DFT results

[GGA-PBEsol] Cs2NaAlH6 (No. 225): lattice parameter a = 8.464 Å, crystallographic density Dx = 3.525 g/cm3, mean NN distance = 2.101 Å
[GGA-PBE] ZrMoSe2Te2, free-standing 2D crystal: density of states within about 0.2 eV of the Fermi energy = 0.684 states/eV per atom